Computed values

bare Cu(111), reaction AlMe2(OiPr) → AlMe2* + OiPr* (AlMe2(OiPr) = isopropoxodimethylaluminium), 0.88 nm² cell, gas at 10 Pa
functional: transition-state theory on optB88-vdW//r2SCAN+rVV10
remark: r2SCAN+rVV10 missed its lab check on sticking probabilities; the product can fall back, so it assumes a further step that takes 1 s; with estimated vibrations
common logarithm of the net per-site reaction rate in s⁻¹ at 150 °C, competition from other reactions ignored: -9.2
common logarithm of the net per-site reaction rate in s⁻¹ at 250 °C, competition from other reactions ignored: -9.5
common logarithm of the net per-site reaction rate in s⁻¹ at 350 °C, competition from other reactions ignored: -10.3
common logarithm of the net per-site reaction rate in s⁻¹ at 450 °C, competition from other reactions ignored: -10.9